r2SCAN+rVV10 gives the Zn(0001)/N-ended Ta2N(0001) (ε-Fe2N type) interface a reversible work per unit area to separate the interface into two free surfaces of 0.960 J/m^2, an interfacial work of adhesion (bounded above by 2γ of the metal) of 0.957 J/m^2 and a separation between the metal and substrate slabs of 2.35 Å.

r2SCAN+rVV10 predicts that P-6m2 NbN(10-10) on I-42m Cu2HgSiTe4(001) (remark: this method failed a lab check: work of separation) has a work per unit area to separate the interface into two free surfaces of 0.645 J/m^2.

r2SCAN+rVV10 gives Ag(100) deposited on CsPbCl3(100) (remark: this method failed a lab check: work of separation) a work per unit area to separate the interface into two free surfaces of 0.575 J/m^2.

HSE06 with spin–orbit coupling gives Al0.6875Ga0.3125As0.875Sb0.125/In0.0625Al0.4375Ga0.5P on GaAs(001) a conduction-band offset (In0.0625Al0.4375Ga0.5P minus Al0.6875Ga0.3125As0.875Sb0.125) of -0.238 eV, a valence-band offset (Al0.6875Ga0.3125As0.875Sb0.125 minus In0.0625Al0.4375Ga0.5P) of 0.458 eV, a calculated energy gap of Al0.6875Ga0.3125As0.875Sb0.125 of 1.63 eV and a calculated energy gap of In0.0625Al0.4375Ga0.5P of 1.85 eV.